Calculated properties

According to r²SCAN, the Ni-Cu-Ag-Pb compound Ni₄CuAgPb₂ [P2₁/m, No. 11] (2 + 2 superlattice) has a density of states within about 0.4 eV of the Fermi level of 0.593 states/eV per atom.

According to rMS-RPBEl, niobium vanadium carbide (NbVC₂) [P4/mmm, No. 123] (1 + 1 superlattice) has a density of states within about 0.4 eV of the Fermi level of 0.504 states/eV per atom.

At the LDA level, the Cr-Fe-Pt compound CrFePt₆ [P4/mmm, No. 123] (1 + 1 superlattice) shows a density of states within about 0.4 eV of the Fermi level of 1.254 states/eV per atom, a spin polarisation near the Fermi level of 9.53 %, a largest spin moment on one atom of 3.016 μB and an orbital moment of the most magnetic element of 0.115 μB.

According to PBEsol, iron nitride (FeN₂) [Pnnm, No. 58] has a density of states within about 0.4 eV of the Fermi level of 0.897 states/eV per atom.

According to PBEsol, the Y-Ni-Rh compound Y₂NiRh [Pmma, No. 51] (1 + 1 superlattice) has a density of states within about 0.4 eV of the Fermi level of 0.534 states/eV per atom, a shear modulus (Hill average) of 30.79 GPa, a Young's modulus (Hill average) of 83.09 GPa, a Poisson's ratio (Hill average) of 0.349, a longitudinal speed of sound in a polycrystal of 4.450 km/s and a transverse speed of sound in a polycrystal of 2.143 km/s.

At the HSEsol level, OsN2 [Pnnm] shows a density of states within about 0.4 eV of the Fermi level of 0.144 states/eV per atom.

At the r²SCAN+rVV10 level, the Ti-Cd compound TiCd [P4/nmm, No. 129] shows a density of states within about 0.4 eV of the Fermi level of 0.656 states/eV per atom.

At the PBEsol level, AlB2-type VB₂ [P6/mmm, No. 191] shows a density of states within about 0.4 eV of the Fermi level of 0.388 states/eV per atom.